Compound, Symmetry, Functional, Surface formation energy [J m-2]
(110)-oriented tetragonal Pt2Hf surface, I4/mmm, r²SCAN, 1.53